compound, case, method, net spin moment [Bohr magnetons per atom]
LaZrPd2Sb2, "(11-20) film, about 9 Å thick (on the ordered crystal's own axes), with Gd for the outermost La", HSE12, 0.75